Simulation summary

Within HISS, a peroxide center from intrinsic hole trapping (q = +2) in InGaZnO4 quenched to the amorphous state at 3 K/ps (mean over sites at the top of the valence band) (remark: a learned potential made the glass; not checked against measurements, and a related check on crystals missed) is found to have a transition level below conduction band (+2/0) of 2.13 eV and a transition level above valence band (+2/0) of 1.40 eV.